HSE06 predicts that a Ta-on-Al antisite defect (Ta_Al) in AlTaO4 (space group I41md) has a double acceptor level (1-/2-) above Ev of 4.08 eV and a double acceptor level (1-/2-) below Ec of 0.20 eV.